Calculated properties

Task: estimate the r2SCAN+rVV10 result for yttrium-doped Hf<sub>0.5</sub>Zr<sub>0.5</sub>O<sub>2</sub>, antipolar orthorhombic phase (Pbca), 6.25% of cation sites doped, 1.56% of oxygen sites vacant as compensation (clamped to the polar phase's (111) plane at -3% biaxial strain, in its own lowest orientation, one quasi-random Hf15Zr15Y2O63 cell).
Answer: effective coordination number of yttrium 6.4, mean Y bond length 2.226 angstrom, effective coordination number of hafnium 6.7, mean Hf bond length 2.111 angstrom, effective coordination number of zirconium 6.7 and mean Zr bond length 2.123 angstrom